DFT results

- H/Si(110) surface, H-covered everywhere but the reaction site, reaction SnH4(g) → SnH3* + H* (dissociative adsorption) at two bonded surface atoms (bare Si and bare Si), 1.25 nm² cell: r²SCAN+rVV10 TS distance between the Sn and Si atoms that become bonded 3.21 angstrom, TS distance between the H and Si atoms that become bonded 1.62 angstrom, d(Sn–H) at the TS (bond cleaved) 1.94 angstrom, lower bound on ν‡ (imaginary mode, absolute value) 75 cm⁻¹